1. ReTc2Se4 in P1: DFT (r2SCAN) average QTAIM atomic volume of Re 14.6 Å³, average QTAIM atomic volume of Tc 13.8 Å³, average QTAIM atomic volume of Se 26.7 Å³
2. Ba6Ag2O in P21/c: DFT (r2SCAN) average QTAIM atomic volume of Ba 39.8 Å³, average QTAIM atomic volume of Ag 51.7 Å³, average QTAIM atomic volume of O 18.0 Å³
3. La2Ga5Al3 in Ibam: DFT (r2SCAN) average QTAIM atomic volume of La 23.5 Å³, average QTAIM atomic volume of Ga 24.4 Å³, average QTAIM atomic volume of Al 12.5 Å³
4. Na3Ce2YS6 in C2/m: DFT (r2SCAN) average QTAIM atomic volume of Na 9.6 Å³, average QTAIM atomic volume of Ce 20.2 Å³, average QTAIM atomic volume of Y 14.6 Å³, average QTAIM atomic volume of S 34.4 Å³
5. Li3Pb in Fm-3m: DFT (r2SCAN) average QTAIM atomic volume of Li 4.1 Å³, average QTAIM atomic volume of Pb 61.8 Å³
6. Sr2Au4In5 in Immm: DFT (r2SCAN) average QTAIM atomic volume of Sr 19.6 Å³, average QTAIM atomic volume of Au 26.2 Å³, average QTAIM atomic volume of In 24.6 Å³
7. Zr6NiPb2 in P-62m: DFT (r2SCAN) average QTAIM atomic volume of Zr 18.9 Å³, average QTAIM atomic volume of Ni 22.4 Å³, average QTAIM atomic volume of Pb 31.4 Å³
8. Na2MgMnF6 in P21/c: r2SCAN+U average QTAIM atomic volume of Na 8.2 Å³, average QTAIM atomic volume of Mg 4.4 Å³, average QTAIM atomic volume of Mn 9.8 Å³, average QTAIM atomic volume of F 14.7 Å³
9. Cs4BaNp3O12 in Im-3m: r2SCAN+U average QTAIM atomic volume of Cs 29.6 Å³, average QTAIM atomic volume of Ba 22.8 Å³, average QTAIM atomic volume of Np 14.4 Å³, average QTAIM atomic volume of O 14.5 Å³
10. YNi3Si3 in I4/mmm: DFT (r2SCAN) average QTAIM atomic volume of Y 14.3 Å³, average QTAIM atomic volume of Ni 13.4 Å³, average QTAIM atomic volume of Si 13.5 Å³
11. Rb2SrNpTe4 in P2/m: r2SCAN+rVV10 average QTAIM atomic volume of Rb 30.5 Å³, average QTAIM atomic volume of Sr 20.5 Å³, average QTAIM atomic volume of Np 23.1 Å³, average QTAIM atomic volume of Te 52.9 Å³
12. CaY2GaO in P4/mmm: DFT (r2SCAN) average QTAIM atomic volume of Ca 13.8 Å³, average QTAIM atomic volume of Y 18.2 Å³, average QTAIM atomic volume of Ga 40.2 Å³, average QTAIM atomic volume of O 13.1 Å³
13. C3H7O5P in P21/c: r2SCAN+rVV10 average QTAIM atomic volume of C 7.8 Å³, average QTAIM atomic volume of H 3.9 Å³, average QTAIM atomic volume of P 3.5 Å³, average QTAIM atomic volume of O 17.4 Å³
14. Fe2InI8 in Cm: r2SCAN+U+rVV10 average QTAIM atomic volume of Fe 14.9 Å³, average QTAIM atomic volume of In 18.1 Å³, average QTAIM atomic volume of I 47.4 Å³
15. MgWTe3O12 in P2: DFT (r2SCAN) average QTAIM atomic volume of Mg 5.0 Å³, average QTAIM atomic volume of W 8.8 Å³, average QTAIM atomic volume of Te 10.7 Å³, average QTAIM atomic volume of O 15.3 Å³
16. ZnMnTa2O8 in C2: r2SCAN+U average QTAIM atomic volume of Zn 9.4 Å³, average QTAIM atomic volume of Mn 6.7 Å³, average QTAIM atomic volume of Ta 9.3 Å³, average QTAIM atomic volume of O 12.0 Å³
17. XeF4 in P21/c: r2SCAN+rVV10 average QTAIM atomic volume of Xe 18.8 Å³, average QTAIM atomic volume of F 14.9 Å³
18. LaAgIn3 in I4mm: DFT (r2SCAN) average QTAIM atomic volume of La 26.1 Å³, average QTAIM atomic volume of Ag 24.3 Å³, average QTAIM atomic volume of In 25.9 Å³
19. HfZrSi2 in Pmn21: DFT (r2SCAN) average QTAIM atomic volume of Hf 14.8 Å³, average QTAIM atomic volume of Zr 14.8 Å³, average QTAIM atomic volume of Si 19.8 Å³
20. MnAu3Al2 in Cmmm: DFT (r2SCAN) average QTAIM atomic volume of Mn 11.4 Å³, average QTAIM atomic volume of Au 23.7 Å³, average QTAIM atomic volume of Al 7.2 Å³
21. Hf5VSb2 in I4/mcm: DFT (r2SCAN) average QTAIM atomic volume of Hf 17.9 Å³, average QTAIM atomic volume of V 19.0 Å³, average QTAIM atomic volume of Sb 29.9 Å³
22. LaIn3Cl6 in P21/c: r2SCAN+rVV10 average QTAIM atomic volume of La 20.7 Å³, average QTAIM atomic volume of In 30.5 Å³, average QTAIM atomic volume of Cl 33.5 Å³
23. TlSbBr6 in C2/c: r2SCAN+rVV10 average QTAIM atomic volume of Tl 29.8 Å³, average QTAIM atomic volume of Sb 15.1 Å³, average QTAIM atomic volume of Br 36.0 Å³
24. La2RhAl in Amm2: DFT (r2SCAN) average QTAIM atomic volume of La 25.9 Å³, average QTAIM atomic volume of Rh 30.4 Å³, average QTAIM atomic volume of Al 22.5 Å³
25. Ba5Al5Si in P-6m2: DFT (r2SCAN) average QTAIM atomic volume of Ba 30.7 Å³, average QTAIM atomic volume of Al 27.6 Å³, average QTAIM atomic volume of Si 53.7 Å³
26. Mg14ZrSn in Amm2: DFT (r2SCAN) average QTAIM atomic volume of Mg 17.8 Å³, average QTAIM atomic volume of Zr 60.3 Å³, average QTAIM atomic volume of Sn 47.5 Å³
27. Zr2Cu4GaAl in P-3m1: DFT (r2SCAN) average QTAIM atomic volume of Zr 14.3 Å³, average QTAIM atomic volume of Cu 16.5 Å³, average QTAIM atomic volume of Ga 16.6 Å³, average QTAIM atomic volume of Al 10.4 Å³
28. MgIrB4 in Pbam: DFT (r2SCAN) average QTAIM atomic volume of Mg 5.2 Å³, average QTAIM atomic volume of Ir 16.8 Å³, average QTAIM atomic volume of B 8.7 Å³
29. KH7C3O3 in C2/m: r2SCAN+rVV10 average QTAIM atomic volume of K 18.3 Å³, average QTAIM atomic volume of H 5.5 Å³, average QTAIM atomic volume of C 6.6 Å³, average QTAIM atomic volume of O 14.4 Å³
30. C14H22O4 in P21: r2SCAN+rVV10 average QTAIM atomic volume of C 7.4 Å³, average QTAIM atomic volume of H 6.4 Å³, average QTAIM atomic volume of O 14.2 Å³
31. Gd3Sb5O12 in I-43m: DFT (r2SCAN) average QTAIM atomic volume of Gd 14.4 Å³, average QTAIM atomic volume of Sb 22.0 Å³, average QTAIM atomic volume of O 14.1 Å³
32. C13H17ClN4O4 in P21: r2SCAN+rVV10 average QTAIM atomic volume of C 7.5 Å³, average QTAIM atomic volume of H 5.7 Å³, average QTAIM atomic volume of O 15.9 Å³, average QTAIM atomic volume of N 12.4 Å³, average QTAIM atomic volume of Cl 31.0 Å³